{"compound": "Mn₂Cr₂Ge₂N", "space_group": "I4̄m2, #119", "method": "r2SCAN+rVV10", "largest atomic magnetic moment [μB]": 3.51, "saturation magnetisation μ_0M_s [T]": 0.00, "magnitude of the spin polarization at the Fermi level [%]": 0.0, "magnetic energy difference ΔE = E_other − E_FM (lowest-energy other order) [meV per magnetic atom]": -115}
{"compound": "Be₂BaP₂", "space_group": "I4/mmm, #139", "method": "r²SCAN", "bulk elastic modulus [GPa]": 71}
{"compound": "Rh2AlPb", "space_group": "P63/mmc", "method": "r²SCAN", "average volume per atom [Å3/atom]": 17}
{"compound": "Pb₃F₁₀", "space_group": "C2/m, #12", "method": "r2SCAN+rVV10", "theoretical density [g/cm^3]": 5.57, "atomisation energy per atom [eV atom⁻¹]": 3.61}